Calculated properties

Formula, Symmetry, System, Method, Remark, Result
α-cristobalite SiO2(101) with 4.9 single silanols per nm², -, "loss peak (mostly the umbrella of CH3 bonded to Si) in the infrared difference spectrum (after less before, reacting groups only, field normal to the surface, 20 cm-1 line width) of the step O-SiMe3* + WF6 → O-WF5* + SiMe3F (earlier: SiMe3(NMe2) binds at O-H and loses NMe2 as HNMe2), 1.6 nm² cell", r2SCAN+rVV10, not checked against measurements; the product may have lower forms, IIR lost per cell (one line of equal height) 16 km/mol
substitutional Ga on an Hf site near the amorphous HfO2/amorphous InGaZnO4 interface, -, "5.9 Å deep in the a-HfO2 layer measured from interface 2, bonded to 7 O", TASK, one site in one model; one charge is only metastable; the glass itself may hold the carrier; the same calculation in HSE06 missed its lab check, "Et − Ev (0/-1), a-InGaZnO4 0.17 eV"
Os, P63/mmc, Ag on Os's site, RPBE on r2SCAN geometries, not checked against measurements, solution energy of Ag relative to bulk Ag 2.61 eV
"hydroxylated m-HfO2(-111) (2.3 terminal OH nm⁻², 2.3 bridging OH nm⁻²)", -, "reaction O-H* + PCl3 → O-PCl2* + HCl (first ligand exchange), 1.31 nm² supercell", rev-vdW-DF2//r2SCAN+rVV10, r2SCAN+rVV10 missed its lab check on barriers; the barrier may be largely the molecule's release from another site; the saddle covers only part of the step, "E_act (adsorbed reactants → TS) 0.63 eV; barrier height measured from the separated reactants -0.17 eV; overall kinetic barrier (largest E_later − E_earlier over all pairs of states, counting desorption) 0.94 eV"
β-gallia, "C2/m, No. 12", "Al–Be defect pair (Al_Ga–Be_Ga), charge +1, spin 1, on the Ga site with 4 O at a mean 1.84 Å and the Ga site with 6 O at a mean 2.00 Å, about C1 symmetry, nucleus: Ga with 4 O at 1.81 to 1.93 Å, 3.37 Å from the atom with the most spin", DD-PBE0 on HSE06 geometries, the isotropic part lacks core polarization, Fermi contact term for ⁶⁹Ga -32.9 MHz; ⁶⁹Ga anisotropic hyperfine parameter b (A∥ = a + 2b) -0.57 MHz
"fluorinated α-Al2O3(0001), with 15.3 bridging F per nm², then modified (O replaced by 2 F: 2.2 per nm²)", -, "recoil ejection of AlF from the surface, AlF launched outward along the surface normal with 13.36 eV, all its atoms at one velocity, 4 Al-F surface bonds, Al 1.34 Å below the highest atom, 1.37 nm² cell at 0 K, single run, the outgoing fragment being the kicked atoms with any ligands still hanging on, minus any that broke away", r2SCAN molecular dynamics, -, μ of the departing fragment within its integration spheres at 77.43 fs 0.00 μB; μ of the departing fragment within its integration spheres at 97.37 fs 0.04 μB; μ of the departing fragment within its integration spheres at 118.1 fs 0.16 μB
"Si3N4 (amorphous, with F and NH, rearranged)", -, "one impact of a neutral 50 eV Ar atom, incident at 75° from the normal, on a line that passes 0.80 Å from H 0.7 Å above the top and 1.53 Å from N at the top, slab at 0 K, at the moment of the greatest force on the projectile", DFT (r2SCAN), "not checked against measurements; one trajectory, not a mean; a learned potential made the glass", E_pot relative to the resting slab plus the isolated projectile 13.02 eV
surface reaction SiHF3_ads → SiF3_ads + H_ads on single-crystal Ir(100), -, -, r2SCAN+rVV10//rev-vdW-DF2, the same calculation in rev-vdW-DF2 missed its lab check; it probably has a faster way to split; no saddle was found on the path; a reactant or product has no intact minimum, "maximum energy along the proposed reaction path, relative to the gas-phase reactant -0.29 eV"
Cu, Fm-3m, "kink in the A step (close-packed, with a square microfacet) on the (111) surface, unreconstructed, from the vicinal (15 13 23) surface with kinks 11.4 Å apart and terraces 8.3 Å wide", DFT-PBEsol, the same calculation in r2SCAN+rVV10 missed its lab check; not converged with the slab's thickness or the k-mesh, "average distance between independent, thermally generated kinks as estimated at 25 °C 52 nm; average distance between independent, thermally generated kinks as estimated at 200 °C 5.8 nm"
the reaction Mo(CO)6* → Mo(CO)5* + CO* on Si-terminated tetragonal MoSi2(112) precovered with 4.8 CH3 per nm², -, 1.65 nm² cell, optB88-vdW//rev-vdW-DF2, "the same calculation in rev-vdW-DF2 missed its lab check on clean surfaces' barriers; the surface itself rearranges; the layer rearranges into a higher form than its reference, and a lower one may exist; it binds differently on the clean surface", "change in transition-state energy from the clean surface, with both energies relative to the gas 2.03 eV"
product complex of the gas-phase protolysis Ir(EtCp)(CO)2 + HI → IrI(CO)2 + EtCpH, -, singlet; EtCpH: 1-ethylcyclopentadiene, ωB97M-V//ωB97X-D3(BJ), not checked against measurements, H − H(separated reactants) at 298 K -59.8 kJ/mol
surface step Ru(acac)2(CO)2* → Ru(CH3C(O)CHC(CH2)O)(acac)(CO)2* + H* on a slab of Ru(10-15) carrying 5.9 preadsorbed Si atoms per nm², -, "1.69 nm² cell, acac: acetylacetonate", optB88-vdW//rev-vdW-DF2, the same calculation in rev-vdW-DF2 missed its lab check on clean surfaces' barriers; the clean surface was searched harder than the layer, "change in transition-state energy from the clean surface, with both energies relative to the gas 1.50 eV"